First-principles data

corundum (Al<sub>2</sub>O<sub>3</sub>), defect pair of hafnium substituting for aluminum and silicon substituting for aluminum, charge -1, spin 1/2, about C3 symmetry, nucleus: O with 3 Al at 1.85 to 1.95 Å and 1 Si at 1.87 Å, 1.87 Å from the atom with the most spin, mean of 3 alike by HSE06 (remark: this charge is never the stable one) => ¹⁷O HFC principal value A<sub>ii</sub> (lowest in magnitude) -79.7 MHz, oxygen-17 hyperfine interaction tensor eigenvalue with the middle absolute value -80.4 MHz, ¹⁷O HFC principal value A<sub>ii</sub> (greatest in magnitude) -118 MHz, core-polarization contribution to the ¹⁷O isotropic hyperfine coupling constant 8.64 MHz
monoclinic HfO<sub>2</sub> [#14], defect pair of aluminum substituting for hafnium and lutetium substituting for hafnium, charge -1, spin 1/2, about C1 symmetry, nucleus: O with 3 Hf at 2.10 to 2.15 Å and 1 O at 2.18 Å, 2.18 Å from the atom with the most spin by HSE06 (remark: this charge is never the stable one) => ¹⁷O HFC principal value A<sub>ii</sub> (lowest in magnitude) -2.84 MHz, oxygen-17 hyperfine interaction tensor eigenvalue with the middle absolute value -3.17 MHz, ¹⁷O HFC principal value A<sub>ii</sub> (greatest in magnitude) -205 MHz, core-polarization contribution to the ¹⁷O isotropic hyperfine coupling constant 57.5 MHz